When Ta((CH3)3CN)(N(CH3)2)3(NH2) adsorbed on N-terminated ε-TaN(10-11) is calculated with rev-vdW-DF2, the smallest bond length between Ta of the adsorbate and N of the surface is 2.27 Å, the d_min(Ta_ads-Ta_surf) is 3.14 Å, the smallest bond length between N of the adsorbate and Ta of the surface is 2.24 Å, the smallest bond length between H of the adsorbate and Ta of the surface is 2.26 Å, the C–C bond distance in the adsorbate is 1.54 Å and the longest intra-adsorbate Ta-N bond length is 2.55 Å.